DFT results

Q: What does HSE06 ΔSCF on r²SCAN+rVV10 geometries give for an F atom (bonded to C; one of 5 alike) of intact adsorbed hexafluoroacetylacetone (enol) on a-HfO2 with OH coverage of 6.7 nm⁻² (coverage = 0.84/nm2) (remark: not checked against measurements; one small patch, and a learned potential made the glass; at best metastable, as a reacted form is lower; a bond of the surface opens)?
A: The core-level F 1s binding-energy shift relative to F bonded to C in gaseous Hhfac, a mean over 5 such atoms is -1.51 eV.